DFT results

zinc blende boron monophosphide [F4̄3m], tin dopant on a phosphorus site (Sn_P), defect charge of -1 by HSE06 (partly with r²SCAN force constants) + T-matrix (remark: not checked against measurements) → minimum resonant phonon-scattering frequency, sharp or broad, from the phase shifts δ(ω) 4.4 THz
zinc-blende GaSb [F-43m], interstitial Cu, charge +1 by PBEsol (partly with r²SCAN force constants) + T-matrix (remark: not checked against measurements; the defect's scattering is probably a little low; a charged defect's resonance can depend on the cell's size; the host's gap nearly or wholly closes in this functional) → minimum resonant phonon-scattering frequency, sharp or broad, from the phase shifts δ(ω) 1.3 THz
magnesia (MgO), potassium dopant on a magnesium site (K_Mg), defect charge of -1 by PBEsol (partly with r²SCAN force constants) + T-matrix (remark: not checked against measurements; the defect's scattering is probably a little low; a charged defect's resonance can depend on the cell's size) → minimum resonant phonon-scattering frequency, sharp or broad, from the phase shifts δ(ω) 7.0 THz
ZnInGaO4 [R3m], interstitial B, ordered model, charge +3 by HSE06 (partly with r²SCAN force constants) + T-matrix (remark: not checked against measurements; the defect's scattering is probably a little low; a charged defect's resonance can depend on the cell's size; the real, disordered material conducts heat much less well) → minimum resonant phonon-scattering frequency, sharp or broad, from the phase shifts δ(ω) 2.1 THz
wurtzite AlN [P63mc], interstitial Cr, charge +3, 3 unpaired electrons by r²SCAN + T-matrix (remark: not checked against measurements; the defect's scattering is probably a little low; a charged defect's resonance can depend on the cell's size; leaves out scattering by the defect's spin or reorientation) → minimum resonant phonon-scattering frequency, sharp or broad, from the phase shifts δ(ω) 4.6 THz
zinc blende Ge₀.₅Si₀.₅, iron dopant on a silicon site (Fe_Si), ordered cell, defect charge -2, 2S = 4 by r²SCAN + T-matrix (remark: not checked against measurements; leaves out scattering by the defect's spin or reorientation; the real, disordered material conducts heat much less well) → minimum resonant phonon-scattering frequency, sharp or broad, from the phase shifts δ(ω) 2.2 THz
c-boron nitride, chlorine dopant on a nitrogen site (Cl_N), defect charge +1, spin magnetic moment 1 μ_B by HSE06 (partly with r²SCAN force constants) + T-matrix (remark: not checked against measurements; the defect's scattering is probably a little low; a charged defect's resonance can depend on the cell's size; leaves out scattering by the defect's spin or reorientation) → minimum resonant phonon-scattering frequency, sharp or broad, from the phase shifts δ(ω) 11 THz
cubic diamond (carbon), arsenic in an interstitial position (Asᵢ), +1 charge state with 2 unpaired e⁻ by HSE06 (partly with r²SCAN force constants) + T-matrix (remark: not checked against measurements; leaves out scattering by the defect's spin or reorientation; from a small supercell, whose images affect the defect strongly) → minimum resonant phonon-scattering frequency, sharp or broad, from the phase shifts δ(ω) 6.0 THz
4H-carborundum, iron dopant on a silicon site (Fe_Si), 4H phase, neutral defect on the Si h site by PBEsol (partly with r²SCAN force constants) + T-matrix (remark: not checked against measurements; from a small supercell, whose images affect the defect strongly) → minimum resonant phonon-scattering frequency, sharp or broad, from the phase shifts δ(ω) 6.9 THz
gallium(III) phosphide (GaP), sodium dopant on a gallium site (Na_Ga), defect charge of -2 by r²SCAN + T-matrix (remark: not checked against measurements; the defect's scattering is probably a little low; a charged defect's resonance can depend on the cell's size) → minimum resonant phonon-scattering frequency, sharp or broad, from the phase shifts δ(ω) 2.2 THz
α-aluminium oxide, fluorine dopant on an oxygen site (F_O), q = -1, F displaced from the lattice site on relaxation, similar to a vacancy–interstitial complex by r²SCAN + T-matrix (remark: not checked against measurements; the defect's scattering is probably a little low; a charged defect's resonance can depend on the cell's size) → minimum resonant phonon-scattering frequency, sharp or broad, from the phase shifts δ(ω) 3.1 THz
zinc(II) oxide (ZnO), arsenic dopant on an oxygen site (As_O), defect charge of -1 by HSE06 (partly with r²SCAN force constants) + T-matrix (remark: not checked against measurements; the defect's scattering is probably a little low; a charged defect's resonance can depend on the cell's size) → minimum resonant phonon-scattering frequency, sharp or broad, from the phase shifts δ(ω) 2.1 THz